According to r2SCAN meta-GGA, intermetallic Pd<sub>7</sub>Ga<sub>3</sub> (C2/m, #12) has a Bader partial charge averaged over Pd sites of -0.29 e and a Bader partial charge averaged over Ga sites of 0.68 e.